Computed values

r²SCAN predicts that Sr3P3N7 [P2/c, monoclinic] has a G of 55.1 GPa, a modulus of elasticity in tension of 140 GPa, a Poisson's ratio σ of 0.27, a calculated density of 4.29 g/cc, a bulk modulus of 101 GPa and an AU of 1.7.
r²SCAN predicts that KSrAsO4·8H2O [I41md, tetragonal] has a heat of formation of -1.34 eV/atom.